With PET-OMat-S (machine-learned potential), we obtain for ordered In<sub>0.2</sub>Ga<sub>0.8</sub>P (space group I-4m2) an atomic volume of 22 Å³ per atom.